ωB97X-D3(BJ) gives gaseous GaH2Et (name: ethyldihydridogallium) a distance between the central Ga atom and a coordinating H atom of 1.572 Å, a distance between the central Ga atom and a coordinating C atom of 1.970 Å, a min ∠C-Ga-H of 120 deg, a ∠(C–Ga–H)_max of 121 deg and an angle subtended at Ga by two H atoms of 119 deg.

B2GP-PLYP-D3(BJ)//ωB97X-D3(BJ) gives Br atom loss from gaseous MoCl₃Br to form MoCl₃ (remark: not checked against measurements) a bond strength (BDE, 0 K) of 2.96 eV.